Calculated properties

Crystal	Space group	Case	Theory	Result
TaMoCo2	Pmmm	-	GGA-PBEsol	density of states within about 0.2 eV of the Fermi level 0.905 states/eV per atom; mean Fermi velocity 4.115 10⁵ m/s
NbSiAs(100) surface	#129	5.2 Å film	r2SCAN+D3(BJ)-ATM	density of states within about 0.2 eV of the Fermi level 0.682 states/eV per atom